Calculated properties

formula  symmetry  theory  result
rhombohedral ZnGePAs  R3m, no. 160  PET-OMat-S (machine-learned potential)  lowest optical phonon at the zone centre (negative if imaginary) 56.69 cm⁻¹
tetragonal intermetallic Ti2PdZn  P4/mmm, no. 123  DFT-PBEsol  volume 15 Å³ per atom